formula, symmetry, theory, result
Nb₃GeC₂, No. 194, r2SCAN, number of electrons in occupied 2p states per C atom 3.2; C 2p-band center vs. EF (occupied states) -4.73 eV
Ba₃Rh₄Sb₄, No. 71, r2SCAN+rVV10, mean atomic volume 25.9 Å³ per atom